Calculated properties

formula & method & remark & result \\
\hline
AlZr on amorphous ZrO2 & r²SCAN & a learned potential made the glass & vacuum WF of the gate electrode with the dielectric removed 3.65 eV; work of adhesion W$_{ad}$ for rigid separation 3.17 J m⁻² \\
K(110)/InP(110) interface & r2SCAN+rVV10 with HSE06 band edges & this method failed a lab check: a barrier's change between two metals on one substrate & barrier height Φ$_{Bn}$ -0.111 eV; barrier height Φ$_{Bp}$ 1.49 eV \\
Fm-3m Ag(100) on Fm-3m LaP(100), fit 2 & r2SCAN+rVV10 & this method failed a lab check: work of separation & W$_{sep}$ 1.35 J m⁻² \\
Fm-3m K2Se(111) on Fd-3m Si(100), fit 2 & r2SCAN+rVV10 & - & W$_{sep}$ 0.663 J m⁻²; smallest cross-interface atomic separation 2.47 Å; interface dipole -3.17 eV \\